First-principles data

| Formula | Symmetry | System | Theory | Result |
|---|---|---|---|---|
| tetragonal Mg2Ge | P4/nmm | Al-for-Mg substitution (12-fold site), 1 of 16 replaced | SOGGA11 | density of states within about 0.4 eV of the Fermi energy 0.218 states/eV per atom |
| orthorhombic SrCuZn2Ga (010) | Imm2 | 8.5-Å-thick slab | vdW-DF3-opt1 | workfunction 3.69 eV |